* P for Si in the film (site 3, with 3 Ti, 1 Ge and 2 Si as neighbours) at a contact of amorphous Ti0.50(Si,Ge)0.50 on Si0.5Ge0.5, sample 17: r2SCAN (VASP, relaxed, cutoff ev: 420, datasets: semicore) segregation energy E<sub>seg</sub> from the bulk -0.93 eV, change in electron Schottky barrier height -0.021 eV, V<sub>doped</sub> − V<sub>undoped</sub> -3.21 Å^3
* As in a void on the film side of the a-Ti<sub>0.50</sub>Si<sub>0.50</sub>/Si interface (sample 6, site 3, coordinated by 2 Ti and 6 Si): r2SCAN (VASP, relaxed) segregation energy E<sub>seg</sub> from the bulk 0.44 eV, change in electron Schottky barrier height 0.017 eV, V<sub>doped</sub> − V<sub>undoped</sub> 16.6 Å^3
* Σ11 (113) coincidence site lattice (CSL) boundary in Cu: r2SCAN meta-GGA grain boundary formation energy 0.357 J/m², excess volume V<sub>ex</sub> 0.152 Å, specific resistance AR 0.061 fΩ m²
* Σ11(332) tungsten grain boundary co-doped with interstitial phosphorus (site 2) and interstitial fluorine (site 3): r2SCAN meta-GGA excess volume V<sub>ex</sub> 1.09 Å, specific resistance AR 2.016 fΩ m²
* B for Si in plane 3 (site 4, with 4 Si as neighbours) at a contact of amorphous Ti0.33Si0.67 on Si, sample 4: HSE06 + SOC segregation energy E<sub>seg</sub> from the bulk -0.26 eV, change in electron Schottky barrier height 0.740 eV
* oxygen on a monolayer of Rh on Ru(0001), after 1 L of O2 at 700 K: r2SCAN (VASP) adsorption energy of the last-adsorbed oxygen atoms -2.04 eV, average oxygen chemisorption energy -2.04 eV
* O* on the Os(0001)-supported Rh monolayer: BEEF-vdW (VASP, free layers: 2, k points: 12, layers: 4, spin orbit: False) energy of adsorption of oxygen at 1/4 ML surface coverage -1.70 eV, incremental adsorption energy of O from 1/4 to 1/2 ML coverage -1.10 eV
* insertion As(NH<sub>2</sub>) + H<sub>3</sub>Si–SiH<sub>3</sub> → H<sub>3</sub>Si–As(NH<sub>2</sub>)–SiH<sub>3</sub>: CCSD(T) at the basis limit insertion barrier relative to separated reactants 10.66 kJ mol⁻¹, net energy change from reactants to products -200.01 kJ mol⁻¹, singlet–triplet splitting of the attacking species -19.38 kJ mol⁻¹
* S substituting for Si on the film side of the interface between Si and amorphous Ti<sub>0.50</sub>Si<sub>0.50</sub> (sample 13, site 1, coordinated by 3 Ti and 3 Si): r2SCAN meta-GGA V<sub>doped</sub> − V<sub>undoped</sub> -6.71 Å^3, energy change remaining after removal of the dopant -9e-05 eV, abs(ΔV) remaining after removal of the dopant 0.044 Å^3
* S-doped Cu Σ3(110) twist GB (interstitial site 1): r2SCAN (VASP, on a learned potential's structure, cutoff ev: 450, mesh ang: 32) E<sub>seg</sub> per defect -0.7 eV
* a Σ5(210) grain boundary in Ir with Si in hole 1: r2SCAN (our DFT code, on a learned potential's structure, mesh ang: 32, spin orbit: True) E<sub>seg</sub> per defect -1.40 eV
* (10-11) ruthenium grain boundary containing a substitutional sulfur impurity at its compact site: LDA (VASP, on a learned potential's structure, mesh ang: 32) E<sub>seg</sub> per defect -1.33 eV, grain boundary formation energy -0.99 J/m²
* oxygen on -3%-strained Os_ML/Au(111): r2SCAN (VASP) energy of adsorption of oxygen at 1/4 ML surface coverage -3.82 eV
* sample 7 of silicon contacted by amorphous Ti<sub>0.50</sub>Si<sub>0.50</sub> with the Si atom at site 3 of plane 1 (adjacent to 4 Ti and 2 Si) replaced by Sb: r2SCAN (VASP, unrelaxed, k points: 4, spin orbit: False) segregation energy E<sub>seg</sub> from the bulk -1.27 eV, change in electron Schottky barrier height -0.089 eV
* O<sub>2</sub> on monolayer platinum supported on iridium (111) at an oxygen coverage of 3/8 monolayer (oxygen placed away from the pair): the mean of r2SCAN and BEEF-vdW activation barrier for dissociation of O<sub>2</sub> 0.83 eV, O<sub>2</sub> adsorption energy (dissociative) 0.54 eV
* coincidence site lattice grain boundary in molybdenum (Σ = 17, (530) boundary plane): LDA (VASP, on a learned potential's structure, mesh ang: 36) grain boundary formation energy 2.029 J/m²
* O on V(110) under +0.5% strain: the mean of r2SCAN and BEEF-vdW energy of adsorption of oxygen at 1/4 ML surface coverage -5.17 eV, incremental adsorption energy of O from 1/4 to 1/2 ML coverage -4.58 eV, differential E<sub>ad</sub> of O (θ from 1/2 to 1 ML) -3.65 eV, work function change at 1/4 ML -0.15 eV, surface-normal vibrational wavenumber of O at 1/4 ML 506 cm⁻¹, energy change on swapping the surface and subsurface layers under oxygen 0.00 eV per atom
* P-for-Ge substitution at plane 3, site 1 (4-fold coordinated by Ge) in a-Ti<sub>0.50</sub>Ge<sub>0.50</sub>-on-Ge contact sample 2: HSE06 + SOC segregation energy E<sub>seg</sub> from the bulk -0.74 eV, change in electron Schottky barrier height -0.381 eV
* In substituting for Si on the film side of the interface between Si and amorphous Ti<sub>0.50</sub>Si<sub>0.50</sub> (sample 3, site 1, coordinated by 4 Ti and 3 Si): r2SCAN meta-GGA V<sub>doped</sub> − V<sub>undoped</sub> 7.24 Å^3, energy change remaining after removal of the dopant -0.00027 eV, abs(ΔV) remaining after removal of the dopant 0.0074 Å^3
* S-doped Mo Σ13(510) boundary (dopant on the loose substitutional site): r2SCAN meta-GGA E<sub>seg</sub> per defect -1.01 eV, excess volume V<sub>ex</sub> 1.09 Å
* oxygen on Tc(0001) at -3% strain: HSE06 (our DFT code, free layers: 2, k points: 12, layers: 4) energy of adsorption of oxygen at 1/4 ML surface coverage -3.42 eV, work function change at 1/4 ML 0.43 eV
* chemisorbed oxygen on Pt(111) dosed at 400 K with 1 L of O<sub>2</sub>: kinetic Monte Carlo on r2SCAN (VASP) oxygen coverage 0.01 ML
* Ge migration along the Si¹⁺–Si¹⁺–O path at the Si(110)/SiO<sub>2</sub> interface (model A, entry 30, Si–Si bond length 2.36 Å, Si–O–Si bond angle 143°): HSE06 hybrid DFT migration energy barrier 0.68 eV
* oxygen on two atomic layers of rhenium supported on the (111) face of aluminum: RPA (VASP, free layers: 2, layers: 4) energy of adsorption of oxygen at 1/4 ML surface coverage -3.70 eV
* chemisorbed O on 1 ML Rh/Ir(111) after dosing 4.9 L of O<sub>2</sub> at 450 K: BEEF-vdW (VASP) adsorption energy of the last-adsorbed oxygen atoms -1.34 eV, average oxygen chemisorption energy -1.63 eV
* insertion reaction Al(SiH<sub>3</sub>) + H<sub>3</sub>Si–Br → H<sub>3</sub>Si–Al(SiH<sub>3</sub>)–Br: MP2 (Psi4, basis: jun-cc-pV(Q+d)Z) binding energy of the pre-reaction complex 22.70 kJ mol⁻¹
* substitutional antimony impurity at the Si<sub>0.5</sub>Ge<sub>0.5</sub>/amorphous Ti<sub>0.33</sub>(Si,Ge)0.67 junction (sample 4, atomic plane 3, germanium site 4, adjacent to 1 titanium, 1 germanium and 3 silicon atoms): r2SCAN (VASP, relaxed) segregation energy E<sub>seg</sub> from the bulk -0.39 eV, change in electron Schottky barrier height -0.211 eV, V<sub>doped</sub> − V<sub>undoped</sub> 4.55 Å^3
* P-for-Si substitution at plane 1, site 1 (4-fold coordinated by Si) in a-Ti<sub>0.33</sub>Si<sub>0.67</sub>-on-Si contact sample 3: r2SCAN (our DFT code, unrelaxed) segregation energy E<sub>seg</sub> from the bulk -0.41 eV, change in electron Schottky barrier height -0.381 eV
* sample 10 of the interface between amorphous Ti<sub>0.50</sub>(Si,Ge)0.50 and the underlying Si<sub>0.5</sub>Ge<sub>0.5</sub> with B-for-Ge substitution in the film (site 11, adjacent to 6 Ti and 2 Si): r2SCAN meta-GGA V<sub>doped</sub> − V<sub>undoped</sub> -10.8 Å^3, energy change remaining after removal of the dopant 0.25 eV, abs(ΔV) remaining after removal of the dopant 2.4 Å^3
* hydrogen atom moving along the P–Si⁴⁺–O linkage, with phosphorus in place of one oxygen atom, in model E of amorphous SiO<sub>2</sub> (around site 31, Si–O–Si bond angles of 120° and 120°): r2SCAN (VASP, relaxed, cutoff ev: 600, force limit: 0.015) migration energy barrier 2.49 eV
* atom of antimony migrating across linkage 5 (Si²⁺-O-Si⁴⁺, bond angle of 130 degrees) at the -1.2%-strained model A interface between Si(111) and SiO<sub>2</sub>: HSE06 (VASP, on relaxed structures, arrangements: 3, mesh: 1, relaxer: hse06) migration energy barrier 0.55 eV
* a-Ti<sub>0.62</sub>(Si,Ge)0.38/Si<sub>0.5</sub>Ge<sub>0.5</sub> interface model 4 with S_Ge in plane 3 (site 3, first shell of 3 Ge and 1 Si): HSE06 + SOC segregation energy E<sub>seg</sub> from the bulk -1.43 eV, change in electron Schottky barrier height -0.430 eV